Computed values

tetragonal BaO₆SrZr₂ (space group I4̄2m)
functional: PBEsol
remark: doubtful
directional harmonic mean hole mass ⟨1/mh*⟩⁻¹: 2.357 mₑ

monoclinic Ge₅Sn₃ (space group Cm)
functional: SCAN
ΔEf: 0.12 eV/atom

SnGeS2Se2 (space group C2/m), sheet, 1 layer
functional: PET-MAD-S 1.6+D3(BJ) (machine-learned potential)
energy of cleavage: 0.32 J m⁻²

monoclinic AlGa₅NP₅ (space group Cm)
functional: SevenNet-l3i5 (machine-learned potential)
B0: 82 GPa

trigonal C₅Ge (space group P3m1), (112̄0) face, 5.5 Å thick film
functional: rev-vdW-DF2
ionization energy: 5.10 eV

orthorhombic As₅Ga₂In₃ (space group Imm2), (100) face, 6.3 Å thick film
functional: WC
conduction band minimum below the vacuum level: 4.47 eV

monoclinic N₄PbSi₂ (space group Pm)
functional: HSE06@PBE
theoretical band-gap energy: 1.89 eV

monoclinic NbSi₄Ti₂Zr (space group Pm)
functional: PBEsol
average DOS within approximately ±0.4 eV of the Fermi level: 0.433 states/eV per atom

GeSb2Se2Te2 (space group R3m)
functional: PBE
CBM effective mass: 0.14 mₑ

trigonal CdS₂Se₂Zn₃ (space group P3m1), (112̄0) face, 4.0 Å thick film
functional: revPBE
conduction band minimum below the vacuum level: 3.13 eV

orthorhombic Cl₄Na₂Ni (space group Pbam)
functional: PBE
average volume per atom: 21.8 Å³ per atom

rhombohedral Bi, (112̄0) face, 4.6 Å thick film
functional: LDA
average DOS within approximately ±0.2 eV of the Fermi level: 0.320 states/eV per atom

trigonal AsIn₃Sb₂ (space group P3m1), (112̄0) face, 6.8 Å thick film
functional: PBEsol
surface energy γ: 0.47 J m⁻²

orthorhombic C₃HfTa₂ (space group Immm)
functional: PET-OMat-S (machine-learned potential)
average volume per atom: 11.6 Å³ per atom

zinc-blende GeSi, (110) face, H-passivated thin film, t = 4.0 Å
functional: HSE06@PBE
conduction band minimum below the vacuum level: 2.56 eV

monoclinic Bi₂GeSb₂SnTe₈ (space group P2)
functional: PW91
remark: doubtful: it includes the strain energy of another functional's geometry
ΔEf: -0.09 eV/atom